CuSeS (Pmn2_1) by PBE => mean nearest-neighbour distance of Se 2.213 Å